Computed values

gas-phase reaction MoF6 + CH3CH2OH → Mo(CH3CH2O)F5 + HF by CCSD(T)//ωB97X-D3(BJ) (remark: the same calculation in ωB97M-V missed its lab check on activation energies; its basis overbinds saddles with such heavy atoms, so the barrier is probably too low) → activation enthalpy at 298 K (from separated reactants, singlet path) 32.4 kJ/mol
gas-phase oxidative addition of Cl2 to MoCl4 to form MoCl6 by CCSD(T)//ωB97X-D3(BJ) (remark: the same calculation in ωB97M-V missed its lab check on activation energies; its basis overbinds saddles with such heavy atoms, so the barrier is probably too low) → activation enthalpy at 298 K (from separated reactants, triplet path) 87.7 kJ/mol
reaction of Al(CH3)2Cl with Si2Cl6 to form Al(SiCl3)(CH3)2 and SiCl4 in the gas phase by r²SCAN-D4//ωB97X-D3(BJ) (remark: not checked against measurements) → activation enthalpy at 298 K (from separated reactants, singlet path) 139.3 kJ/mol
gas-phase reaction MoClF3 + HF → MoF4 + HCl by ωB97M-V//ωB97X-D3(BJ) (remark: this method missed its lab check on activation energies) → activation enthalpy at 298 K (from separated reactants, triplet path) 29.1 kJ/mol
the gas-phase abstraction Al(C2H5)3 + NH2 → Al(CH3CH)(C2H5)2 + NH3 by r²SCAN-D4//ωB97X-D3(BJ) (remark: the same calculation in ωB97M-V missed its lab check on activation energies; the saddle lies below the separated products) → activation enthalpy at 298 K (from separated reactants, doublet path) -88.9 kJ/mol
the gas-phase oxidative addition Rh(C2H4)(acac) + CH3OH → RhH(C2H4)(CH3O)(acac), acac: acetylacetonate by ωB97M-V//ωB97X-D3(BJ) (remark: this method missed its lab check on activation energies) → activation enthalpy at 298 K (from separated reactants, singlet path) 11.5 kJ/mol
gas-phase abstraction Ta((CH3)3CN)(N(CH3)2)3 + CH3 → Ta((CH3)3CN)(CH3NCH2)(N(CH3)2)2 + CH4 by ωB97M-V//ωB97X-D3(BJ) (remark: this method missed its lab check on activation energies) → activation enthalpy at 298 K (from separated reactants, doublet path) 34.5 kJ/mol
gas-phase silylation Sc(Me-amd)Cp2 + SiH4 → Sc(SiH3)Cp2 + HMe-amd, HMe-amd: N,N'-dimethylacetamidine, Me-amd: N,N'-dimethylacetamidinate by r²SCAN-D4//ωB97X-D3(BJ) (remark: not checked against measurements; the saddle lies below the separated products) → activation enthalpy at 298 K (from separated reactants, singlet path) 101.5 kJ/mol
gas-phase protolysis Ti(CH3)2Cp2 + HCOOH → Ti(HCOO)(CH3)Cp2 + CH4 by r²SCAN-D4//ωB97X-D3(BJ) (remark: the same calculation in ωB97M-V missed its lab check on activation energies) → activation enthalpy at 298 K (from separated reactants, singlet path) 15.0 kJ/mol
gas-phase ligand exchange SiH(N(CH3)2)3 + Zn(C2H5)2 → SiH(CH2CH3)(N(CH3)2)2 + Zn(N(CH3)2)(C2H5) by PW6B95-D3(BJ)//ωB97X-D3(BJ) (remark: not checked against measurements) → activation enthalpy at 298 K (from separated reactants, singlet path) 75.4 kJ/mol
gas-phase reaction of HfCl4 with HN(CH3)2 to form Hf(N(CH3)2)Cl3 by proton transfer and HCl elimination by CCSD(T)//ωB97X-D3(BJ) (remark: the same calculation in ωB97M-V missed its lab check on activation energies; the saddle lies below the separated products; its basis overbinds saddles with such heavy atoms, so the barrier is probably too low) → activation enthalpy at 298 K (from separated reactants, singlet path) 50.5 kJ/mol
gas-phase abstraction Rh(EtCp)(chd) + Br → Rh(cyclo[C(CHCH3)CHCHCHCH])(chd) + HBr, chd: 1,3-cyclohexadiene by ωB97M-V//ωB97X-D3(BJ) (remark: this method missed its lab check on activation energies; the saddle lies below the separated products) → activation enthalpy at 298 K (from separated reactants, doublet path) -7.7 kJ/mol
gas-phase ligand-exchange reaction WH3Cl2 + SiH4 → WH4Cl + SiH3Cl by PW6B95-D3(BJ)//ωB97X-D3(BJ) (remark: not checked against measurements; the saddle lies below the separated products; strong spin-orbit coupling is left out) → activation enthalpy at 298 K (from separated reactants, doublet path) 69.3 kJ/mol
gas-phase abstraction Rh(C2H4)2(acac) + Cl → Rh(CH3C(O)CHC(CH2)O)(C2H4)2 + HCl, acac: acetylacetonate by PBE0-D3(BJ)//ωB97X-D3(BJ) (remark: the same calculation in ωB97M-V missed its lab check on activation energies; a lower saddle may exist) → activation enthalpy at 298 K (from separated reactants, doublet path) -37.8 kJ/mol
the gas-phase abstraction Co(acac)2 + O → Co(CH3C(O)CHC(CH2)O)(acac) + OH, acac: acetylacetonate by PW6B95-D3(BJ)//ωB97X-D3(BJ) (remark: the same calculation in ωB97M-V missed its lab check on activation energies) → activation enthalpy at 298 K (from separated reactants, quartet path) -13.7 kJ/mol
gas-phase ligand-exchange reaction ReF6 + SiH2Cl2 → ReClF5 + SiH2ClF by PBE0-D3(BJ)//ωB97X-D3(BJ) (remark: not checked against measurements; strong spin-orbit coupling is left out) → activation enthalpy at 298 K (from separated reactants, doublet path) 105.6 kJ/mol